{"compound": "BaAl2SnO6", "space_group": "P4/mmm", "system": "at 12 GPa", "method": "DFT (LDA)", "volume [Å³ per atom]": 9.9}
{"compound": "Ga3AlP2SbAs", "space_group": "P1", "system": "at 2 GPa", "method": "DFT-PBEsol", "hole mass (harmonic mean over directions) [m_e]": 0.154}
{"compound": "SnCo2SeS2", "space_group": "C2/m", "method": "vdW-DF2", "density of states within about 0.4 eV of the Fermi level [states/eV per atom]": 0.641}
{"compound": "Sc5SiTe4", "space_group": "I4/m", "method": "DFT-r2SCAN", "volume [Å³ per atom]": 24.7}
{"compound": "Y5C", "space_group": "R-3m", "system": "+2.4% uniaxial strain along [1-100]", "method": "TASK", "density of states within about 0.2 eV of the Fermi level [states/eV per atom]": 1.041}
{"compound": "BeZn2SeTe2", "space_group": "Imm2", "method": "mBJ", "mean electron mass [electron masses]": 0.44}
{"compound": "Rb2TeO2F4", "space_group": "I4/m", "method": "SevenNet-0 (machine-learned potential)", "elastic constant C44 [GPa]": 6.55, "Poisson's ratio (Hill average)": 0.264, "longitudinal speed of sound in a polycrystal [km/s]": 2.297, "transverse speed of sound in a polycrystal [km/s]": 1.300, "elastic Debye temperature [K]": 156.1}
{"compound": "CsKSe", "space_group": "P4/nmm", "method": "SevenNet-0 (machine-learned potential)", "elastic constant C44 [GPa]": 5.13, "Poisson's ratio (Hill average)": 0.320, "longitudinal speed of sound in a polycrystal [km/s]": 2.506, "transverse speed of sound in a polycrystal [km/s]": 1.291, "elastic Debye temperature [K]": 124.7}